Computed values

Crystal & Symmetry & Case & Method & Result & experiment \\
\hline
As4SO7 & P-1, no. 2 & - & HSE06+D3 & volumetric mass density 3.519 g/cm3; avg. NN distance r_NN 1.749 Å; unit cell dimension a 7.026 Å; unit-cell parameter b 7.287 Å; unit-cell parameter c 8.622 Å; average distance from the As site to its first coordination shell 1.766 Å & - \\
Fe14AlSi & Cmmm, no. 65 & - & DFT (PBEsol) & volumetric mass density 7.998 g/cm3; avg. NN distance r_NN 2.399 Å; unit cell dimension a 5.629 Å; unit-cell parameter b 7.833 Å; unit-cell parameter c 7.882 Å; average Si-site bond length (8 nearest neighbors) 2.419 Å & - \\
Ba2CdF6 & I4/mmm & - & DFT (r2SCAN) & volumetric mass density 5.570 g/cm3; avg. NN distance r_NN 2.364 Å; unit cell dimension a 4.424 Å; unit-cell parameter c 15.27 Å; average Cd-site bond length (6 nearest neighbors) 2.193 Å & - \\
LaBiH2I4 & C2/m, no. 12 & - & rVV10 & volumetric mass density 6.024 g/cm3; avg. NN distance r_NN 2.829 Å; unit cell dimension a 32.05 Å; unit-cell parameter b 4.183 Å; unit-cell parameter c 7.241 Å; β (conventional cell) 103.1 deg & - \\
SrCaMoO5 & P1, no. 1 & - & DFT (r2SCAN) & volumetric mass density 3.892 g/cm3; avg. NN distance r_NN 1.975 Å; unit cell dimension a 4.516 Å; unit-cell parameter b 5.693 Å; unit-cell parameter c 6.101 Å; average Mo-site bond length (5 nearest neighbors) 1.866 Å & - \\
NbTe & P6_3/mmc, no. 194 & - & DFT (r2SCAN) & volumetric mass density 8.462 g/cm3; avg. NN distance r_NN 2.813 Å; unit cell dimension a 3.682 Å; unit-cell parameter c 7.373 Å; average Te-site bond length (6 nearest neighbors) 2.813 Å & - \\
SnO & P6_3mc, no. 186 & - & r2SCAN+rVV10 & volumetric mass density 5.942 g/cm3; avg. NN distance r_NN 2.163 Å; unit cell dimension a 3.793 Å; unit-cell parameter c 12.08 Å; average Sn-site bond length (4 nearest neighbors) 2.257 Å & SnO (cubic or tetragonal): density 6.446 g/cm³ \\
Ta2Cr3C2N3 & P3m1, no. 156 & - & DFT (r2SCAN) & volumetric mass density 10.34 g/cm3; avg. NN distance r_NN 2.083 Å; unit cell dimension a 2.825 Å; unit-cell parameter c 13.57 Å; average Cr-site bond length (6 nearest neighbors) 2.056 Å & - \\
LaNiSn & P-62m & - & DFT (r2SCAN) & volumetric mass density 7.913 g/cm3; avg. NN distance r_NN 2.878 Å; unit cell dimension a 7.480 Å; unit-cell parameter c 4.110 Å; average Sn-site bond length (12 nearest neighbors) 3.145 Å & - \\
Mn4NiIn5 & P4/mmm, no. 123 & - & DFT (r2SCAN) & volumetric mass density 7.914 g/cm3; avg. NN distance r_NN 2.866 Å; unit cell dimension a 3.045 Å; unit-cell parameter c 19.29 Å; average In-site bond length (12 nearest neighbors) 2.944 Å & - \\
MgPd4Pt4 & I4/mmm & - & DFT (r2SCAN) & volumetric mass density 15.00 g/cm3; avg. NN distance r_NN 2.734 Å; unit cell dimension a 8.283 Å; unit-cell parameter c 3.971 Å; average Pt-site bond length (12 nearest neighbors) 2.773 Å & - \\
La2NiCu & Fm-3m, no. 225 & - & DFT (r2SCAN) & volumetric mass density 7.188 g/cm3; avg. NN distance r_NN 3.108 Å; unit cell dimension a 7.177 Å; minimum nearest-neighbour distance for Ni 3.108 Å & - \\
Rb2NbI6 & Fm-3m & - & DFT (r2SCAN) & volumetric mass density 4.478 g/cm3; avg. NN distance r_NN 3.083 Å; unit cell dimension a 11.50 Å; average distance from the I site to its first coordination shell 2.803 Å & - \\
Rb2HgF6 & Fm-3m, no. 225 & +0.8% uniaxial strain along [001] & DFT (r2SCAN) & volumetric mass density 5.052 g/cm3; avg. NN distance r_NN 2.301 Å; min. Hg–1NN distance 2.086 Å; longest Hg–neighbour distance in the first coordination sphere 2.108 Å; mean transverse normal strain -0.422 % & - \\
ordered In0.5Ga0.5BP2 & P1, no. 1 & - & hybrid DFT (HSE06) & volumetric mass density 4.117 g/cm3; avg. NN distance r_NN 2.135 Å; unit cell dimension a 7.310 Å; unit-cell parameter b 7.311 Å; unit-cell parameter c 7.896 Å & - \\
Nb2Ir2In & P4/mbm, no. 127 & - & DFT (r2SCAN) & volumetric mass density 13.00 g/cm3; avg. NN distance r_NN 2.747 Å; unit cell dimension a 7.709 Å; unit-cell parameter c 2.944 Å; average Ir-site bond length (11 nearest neighbors) 2.816 Å & - \\
Ca3PdGa3Sn2 & P-62m, no. 189 & - & DFT (PBEsol) & volumetric mass density 5.603 g/cm3; avg. NN distance r_NN 2.836 Å; unit cell dimension a 7.205 Å; unit-cell parameter c 4.438 Å; average distance from the Ca site to its first coordination shell 2.931 Å & - \\
ZrNiGa & P-62m, no. 189 & - & DFT (r2SCAN) & volumetric mass density 7.825 g/cm3; avg. NN distance r_NN 2.571 Å; unit cell dimension a 6.849 Å; unit-cell parameter c 3.442 Å; average Zr-site bond length (13 nearest neighbors) 2.933 Å & - \\
ordered In0.25Al0.75P0.75As0.25 & P3m1, no. 156 & - & hybrid DFT (HSE06) & volumetric mass density 3.387 g/cm3; avg. NN distance r_NN 2.404 Å; unit cell dimension a 3.970 Å; unit-cell parameter c 13.06 Å; average In-site bond length (4 nearest neighbors) 2.506 Å & - \\
Zn2SeO & P-4m2 & - & hybrid DFT (HSE06) & volumetric mass density 5.633 g/cm3; avg. NN distance r_NN 2.184 Å; unit cell dimension a 3.727 Å; unit-cell parameter c 9.579 Å; average O-site bond length (4 nearest neighbors) 2.051 Å & - \\
MgZn5SiO8 & Immm, no. 71 & - & DFT (r2SCAN) & volumetric mass density 5.639 g/cm3; avg. NN distance r_NN 1.967 Å; unit cell dimension a 5.943 Å; unit-cell parameter b 5.966 Å; unit-cell parameter c 8.426 Å; average Mg-site bond length (6 nearest neighbors) 2.100 Å & - \\
Ta3MoSe6Te2 & Pmm2, no. 25 & - & r2SCAN+D3(BJ) & volumetric mass density 8.171 g/cm3; avg. NN distance r_NN 2.602 Å; unit cell dimension a 3.471 Å; unit-cell parameter b 13.25 Å; unit-cell parameter c 6.042 Å; average Ta-site bond length (6 nearest neighbors) 2.651 Å & - \\
MgZrPd2 & I4mm, no. 107 & - & DFT (r2SCAN) & volumetric mass density 7.770 g/cm3; avg. NN distance r_NN 2.808 Å; unit cell dimension a 6.542 Å; unit-cell parameter c 13.12 Å & - \\
Sr2LaSnO & P4/mmm, no. 123 & - & DFT (PBEsol) & volumetric mass density 5.797 g/cm3; avg. NN distance r_NN 2.728 Å; unit cell dimension a 5.064 Å; unit-cell parameter c 5.014 Å; average Sr-site bond length (2 nearest neighbors) 2.532 Å & - \\